Simulation summary

RhPt₃In in Cmcm, no. 63 by MACE-MPA-0 (machine-learned potential) → E_f -0.23 eV/atom
GeBiSbSe4 in Pm by rev-vdW-DF2 → E_f -0.29 eV/atom
Zn₄SnPbGe₂As₈ in C2, no. 5 by PBEsol+D3 → E_f -0.05 eV/atom
platinum digermanide in P2₁/c, no. 14 by PBEsol → E_f -0.37 eV/atom
Mn₂Co₃Ni₃ in P4mm, no. 99 by PET-OMat-S (machine-learned potential) → E_f -0.02 eV/atom
Pt₃TeSe₂S₃ in Cm, no. 8 by vdW-DF-C09 (remark: doubtful: it includes the strain energy of another functional's geometry) → E_f -0.41 eV/atom
silver thioarsenate in I-42m, no. 121 by r²SCAN → E_f -0.16 eV/atom
TiV₃Mo₄Pd₄ in I4mm, no. 107 by SevenNet-0 (machine-learned potential) → E_f -0.27 eV/atom
Ru2CoNi2Al3 in R3m by BLYP (remark: doubtful: it includes the strain energy of another functional's geometry) → E_f -0.44 eV/atom
orthorhombic perovskite yttrium scandate by r²SCAN → E_f -3.87 eV/atom
Al₂BiSbO₈ in Cmmm, no. 65 by MACE-MPA-0 (machine-learned potential) → E_f -2.05 eV/atom
strontium yttrium oxide in Fd-3m, no. 227 by MACE-MPA-0 (machine-learned potential) → E_f -3.47 eV/atom
Pt3Te8 in R-3 by r²SCAN → E_f -0.26 eV/atom
Y₅CuTe₄ in I4/m, no. 87 by PET-OMat-S (machine-learned potential) → E_f -1.12 eV/atom
CaAgAsO₄ in I-4, no. 82 by PBEsol → E_f -1.61 eV/atom
AlB2-type hafnium diboride by r²SCAN → E_f -1.07 eV/atom [measured: formation enthalpy = -336.6 kJ/mol (hexagonal, 298 K)]
V₂MnGeN in I4/mcm, no. 140 by PBEsol → E_f -0.66 eV/atom
ordered Ba₀.₂₅Ca₀.₇₅O in Pm-3m, no. 221 by RPA@r²SCAN → E_f -2.95 eV/atom
Li₄ZnN₂ in R-3m, no. 166 by LDA (remark: doubtful: it includes the strain energy of another functional's geometry) → E_f -0.56 eV/atom
Pt2Pd8Bi in C2/m by PET-OMAD-S (machine-learned potential) → E_f -0.12 eV/atom
PbSnSTe in P21/m by HSE06 → E_f -0.39 eV/atom
Hf₂Nb₂TiC₅ in R-3m, no. 166 by PBEsol → E_f -0.85 eV/atom
magnesium orthogermanate in Cmc2₁, no. 36 by MACE-MPA-0 (machine-learned potential) → E_f -2.37 eV/atom
MgRh₃In₂ in Cmmm, no. 65 by r²SCAN → E_f -0.58 eV/atom
Fe₂Al in P-3m1, no. 164 by LDA → E_f -0.24 eV/atom
Ca₆AuAg in I4/mmm, no. 139 by optB88-vdW (remark: doubtful: it includes the strain energy of another functional's geometry) → E_f -0.32 eV/atom
BaY₄In₅ in P4/mmm, no. 123 by r²SCAN → E_f -0.60 eV/atom
BaIrCu in C2/m, no. 12 by rVV10 (remark: doubtful: it includes the strain energy of another functional's geometry) → E_f -0.16 eV/atom
WMoCr in P4/nmm, no. 129 by LDA (remark: doubtful: it includes the strain energy of another functional's geometry) → E_f 0.10 eV/atom
HfNbS₂Te₂ in P2/m, no. 10, two-dimensional crystal, 1 ML by PET-MAD-S 1.6 (machine-learned potential) (remark: doubtful: it includes the strain energy of another functional's geometry) → E_f -1.10 eV/atom
Ru4SbAs3S4 in P1 by PBEsol → E_f -0.52 eV/atom
ZrTaW2C4 in P21/m by r²SCAN → E_f -0.40 eV/atom